vdW-DF3-opt1 run on B19 MoRh (space group Pmma) finished: formation energy = -0.22 eV/atom
SG4 run on rhombohedral cesium hexafluorobromate (CsBrF₆) (space group R-3m, No. 166) finished: theoretical band gap = 3.97 eV
HSE06 run on cubic NiTaSi (space group F-43m, No. 216), at 15 GPa finished: volume = 13.9 Å³/atom
WC run on tetragonal InZnBa₂ (space group P4/mmm, No. 123) finished: volume = 34.4 Å³/atom
LDA run on orthorhombic AuRh₂Mg₃ (space group Cmmm, No. 65) finished: formation energy = -0.56 eV/atom
r2SCAN+D3(BJ) run on SnWMoS6 (space group Cm), +2% uniaxial strain along [010] finished: lowest optical phonon at the zone centre (negative if imaginary) = 44.75 cm⁻¹
HISS run on tetragonal magnesium sulfide (MgS) (space group P4₂/mnm, No. 136) finished: theoretical band gap = 5.02 eV
PBEsol run on PtAl4Si (space group P4/mmm) finished: density of states within about 0.2 eV of the Fermi level = 0.278 states/eV per atom, shear modulus (Hill average) = 49.79 GPa, Young's modulus (Hill average) = 129.7 GPa, elastic constant C11 = 166.2 GPa, elastic constant C12 = 88.16 GPa, elastic constant C13 = 83.62 GPa